Relaxed structures from a DFT study of the gas-phase protolysis SiHCl2OH + H2O → SiCl2(OH)2 + H2

They can include metastable forms and fragments. Learned potentials proposed many of the starting structures.

A free molecule (2 Cl, 2 H, 1 O and 1 Si atoms, singlet), relaxed in ωB97X-D3(BJ):
6
pbc="F F F"
O 0.355 1.293 0.06
H -0.119 1.788 -0.616
Si 0.102 -0.305 0.199
H 0.943 -0.795 1.295
Cl -1.858 -0.706 0.593
Cl 0.577 -1.276 -1.53

The reactants' complex (2 Cl, 4 H, 2 O and 1 Si atoms, singlet), relaxed in ωB97X-D3(BJ):
9
pbc="F F F"
O 0.655 -1.054 0.767
H 1.029 -0.151 0.812
Si -0.645 -1.182 -0.178
H -1.128 -2.566 -0.18
Cl -2.148 0.063 0.456
Cl -0.22 -0.609 -2.101
O 1.084 1.675 0.388
H 1.148 1.766 -0.573
H 0.225 2.058 0.611
